PtPb4(100) surface in P4/nbm, No. 125, slab thickness = 13.4 Å by DFT (PBEsol) → theoretical bandgap energy 0.0 eV [observed: bulk PtPb4 (tetragonal, related to C16, P4/nbm): band gap = 0 eV (a metal, no gap)]
In2Ga2Se3Te in Pm, sheet, 1 layer by PBE+D3(BJ) (remark: doubtful) → conduction band minimum below the vacuum level 4.1 eV
2H-WSSe, free-standing 2D crystal, 1 layer thick by HSE06@PBE (remark: doubtful) → conduction band minimum below the vacuum level 2.9 eV
Pd(110) surface in Fm-3m, No. 225, slab thickness = 12.3 Å by DFT (PBE) → theoretical bandgap energy 0.0 eV [observed: bulk Pd (Fm-3m): band gap = 0 eV (a metal, no gap)]
In3GaP4 in P-43m, No. 215 by DFT (PBEsol) → mass per unit volume 4.657 g/cm^3, average distance from each atom to its closest neighbor 2.443 Å, a 5.767 Å, average nearest-neighbor distance around Ga (CN = 4) 2.387 Å, average nearest-neighbor distance around In (CN = 4) 2.536 Å
Co2TiSnO6 in R3 by PET-OMat-S (machine-learned potential) → polycrystalline shear wave velocity 3.235 km s⁻¹, elastic-constant Debye temperature TD 482.9 K
VSSe, free-standing 2D crystal by DFT (PBE) → theoretical bandgap energy 0.0 eV
Ni3Al4 in C2/m by DFT-LDA → average DOS within approximately ±0.2 eV of the Fermi level 0.487 states/eV per atom
1T-NbSe2 by PBE+D3(BJ) → average DOS within approximately ±0.4 eV of the Fermi level 0.517 states/eV per atom
ScInN2(10-10) surface in R-3m, No. 166, slab thickness = 3.8 Å by HSE06 hybrid DFT → conduction band minimum below the vacuum level 3.6 eV
In3PAsSb in Cm, No. 8 by r2SCAN meta-GGA → cell volume per atom 30 Å^3/atom
Fe2PtPd in Pmmm, No. 47 by DFT (PBEsol) (remark: without LO-TO splitting) → highest Γ-point phonon frequency 245 cm⁻¹
Cd2ZnSTe2(11-20) surface in P3m1, No. 156, slab thickness = 4.3 Å by DFT (PBEsol) → specific surface energy 0.2 J m⁻²
Sb2SeSTe in P2/m, No. 10 by PBE+D3(BJ) → cell volume per atom 27 Å^3/atom
Al2O3(11-20) surface in R3m, No. 160, slab thickness = 6.0 Å by DFT (PBEsol) → conduction band minimum below the vacuum level 2.7 eV [observed: Al2O3 (amorphous): electron affinity = 3 eV]
Sc2Ge2Se2S3 in P3m1, No. 156 by DFT-LDA → harmonic mean of the directional hole effective masses 0.553 m0
Lu2GaAlO6 in R3, No. 146 by HSE06 hybrid DFT → theoretical bandgap energy 5.5 eV
Mg2CdAg3 in P-3m1, No. 164 by r2SCAN+rVV10 → average DOS within approximately ±0.4 eV of the Fermi level 0.264 states/eV per atom
Cr2SbBr2I in Pmm2, No. 25, free-standing 2D crystal, layer count 2 by HSE03 → net magnetic moment μ 1.1 μB/atom
Zr2HfSiO8 in Cmm2, No. 35, neutral Vac_O center (site 2 of 4), 24-atom supercell, referenced to the pure elements by DFT (PBE) → formation energy E_f 6.4 eV
ZnInAlO4 in R3m, (11-20) surface, 4.9 Å film by DFT (PBE) → specific surface energy 1.1 J m⁻²
tetradymite-type Sb2SeTe2, free-standing 2D crystal, 1 layer thick by HSEsol → IP 5.2 eV
GaAlP2(11-20) surface in P3m1, No. 156, slab thickness = 5.8 Å by DFT (PBEsol) → average distance from each atom to its closest neighbor 2.328 Å, separation of the film's two opposite outermost atomic planes 4.217 Å, minimum atomic pair distance r_min 2.296 Å
CoNiCu2Al6(11-20) surface in P3m1, No. 156, slab thickness = 4.0 Å by EAM (force field) → specific surface energy 1.1 J m⁻²